DFT results

- XeF2 on the clean wurtzite ZnO(10-10) surface, coverage 0.75 per nm², reacted: split into Xe (on Zn) and 2 × F (on Zn), 2 Xe-F bonds opened: rev-vdW-DF2//r2SCAN+rVV10 (remark: not checked against measurements; other products may be lower) reactive adsorption energy relative to the gas-phase molecule (negative = exothermic) -2.35 eV
- gas-phase dissociative ionization e⁻ + Ru(vtms)(CO)4 → Ru(vtms)(CO)3⁺ + CO + 2 e⁻, vtms: vinyltrimethylsilane: r2SCAN-D4//ωB97X-D3(BJ) (remark: not checked against measurements) thermodynamic threshold (T = 0 K) 8.59 eV
- one S atom on a free-standing h-BN sheet, one layer thick, with a Stone–Wales bond-rotation defect, where it lands from above, the relaxed defect's two sides differing and one being called the upper: r2SCAN+rVV10 (remark: bonds of the sheet break open; the atom heals the defect) signed height above the sheet's mid-plane 1.97 angstrom, net Bader charge of sulfur -1.22 e, PAW-sphere magnetic moment of S 0.00 Bohr magnetons, shortest guest–sheet S–B distance 1.83 angstrom, max. atomic displacement (sheet) 1.74 angstrom, net magnetic moment 0.00 Bohr magnetons
- SiHCl3 on GaN(0001) terminated by a 3:1 mix of OH and H2O on the top Ga atoms, undissociated, 0.95 molecules/nm²: HSE06-D3//r2SCAN+rVV10 (remark: not checked against measurements; the slab has an unscreened polarization field; the surface is metastable, as it has a lower form; at best metastable, as a reacted form is lower in r2SCAN+rVV10) E_slab+ads − E_slab − E_ads,free -0.46 eV
- bare NiAl(110), ordered monolayer of the phosphonic acid C4H11O3P (R-PO(OH)2 → RPO3* + H2, R = butyl), 3.46 molecules per nm², 2 per cell: r2SCAN+rVV10 on rev-vdW-DF2 geometries (remark: this kind of calculation missed its lab check; such changes were mostly too negative; the molecules pull a cation off the surface, and may etch it) work-function modification Δϕ due to the coating -1.85 eV
- non-crystalline Ga-Zn oxide of metal composition Ga:Zn = 1:1, O atom (bonded to 2 Ga and 1 Zn; 3.61 Å from the defect) at interstitial H (charge -1; as H on metal; nearest metals Zn at 1.6 Å, Zn at 1.8 Å, Ga at 2.8 Å, Zn at 2.9 Å and Zn at 2.9 Å): r²SCAN (remark: such values missed their lab check; a learned potential made the glass; usually not the lowest form at this charge) electric quadrupole coupling constant C_Q of the O-17 nucleus 4.04 MHz, asymmetry parameter η of the electric field gradient tensor 0.45
- PdCl2(s) [Pnnm], etch reaction PdCl2(s) + 2 NMe3(g) → PdCl2(NMe3)2(g): RPBE//r2SCAN+rVV10 (remark: only r2SCAN+rVV10 has a lab check's verdict) energy of the overall reaction per atom removed -0.72 eV
- C_ad on the Si-terminated tetragonal WSi2(112) slab already carrying Si adatoms at an areal density of 14.5 nm⁻², cell cross-section 1.24 nm^2: RPBE//rev-vdW-DF2 (remark: the same calculation in rev-vdW-DF2 missed its lab check on clean surfaces; the surface itself rearranges; the search may have missed a lower arrangement of the layer) change in adsorbate binding energy from the clean surface (positive = weakened, negative = strengthened) -1.17 eV